{"compound": "α-cristobalite SiO2(101) surface with 4.9 single silanol groups per nm²", "system": "C atom (in C12H30HfN3; bonded to 3 H and C; one of 6 alike) of the adsorbed product of the step O-H* + Hf(NEt2)4 → O-Hf(NEt2)3* + HNEt2, coverage 0.61 × 10¹⁴ cm⁻²", "method": "r2SCAN ΔSCF on r2SCAN+rVV10 geometries", "remark": "not checked against measurements; the product may have lower forms", "core-level C 1s binding-energy shift (relative to C bonded to 3 H and C in gaseous Hf(NEt2)4) [eV]": -0.15, "initial-state part of the C 1s shift (relative to C bonded to 3 H and C in gaseous Hf(NEt2)4) [eV]": 0.43, "final-state (screening) part of the C 1s shift (relative to C bonded to 3 H and C in gaseous Hf(NEt2)4) [eV]": -0.58}